Calculated properties

Pb2Sn2HgS5 (Cm), Cm order with 62% unlike pairs by SevenNet-0 (machine-learned potential) → total energy minus that of the Cm configuration in which 14% of pairs are unlike -0.648 meV atom⁻¹